Computed values

* gas-phase ion-pair formation e⁻ + GaH2(hmds) → GaH2⁺ + hmds⁻ + e⁻, hmds: bis(trimethylsilyl)amido: r²SCAN-D4//ωB97X-D3(BJ) (remark: not checked against measurements) thermochemical threshold Eth(0 K) 8.58 eV
* gas-phase dissociative electron attachment e⁻ + MnCp(CO)2(PH3) → Mn(CO)2(PH3) + Cp⁻: ωB97M-V//ωB97X-D3(BJ) (remark: not checked against measurements; the double hybrid and the other functionals disagree) thermochemical threshold Eth(0 K) 2.66 eV
* polar dissociation of gaseous BH2(NiPr2) under electron impact (negative ion: BH2⁻, positive ion: rearranged NiPr2⁺): ωB97M-V//ωB97X-D3(BJ) (remark: not checked against measurements; a ground state's spin is unsure) thermochemical threshold Eth(0 K) 9.95 eV
* the gas-phase dissociative electron attachment e⁻ + PdCpH → PdCp + H⁻: ωB97M-V//ωB97X-D3(BJ) (remark: not checked against measurements; a structure keeps a stray imaginary mode) thermochemical threshold Eth(0 K) 1.57 eV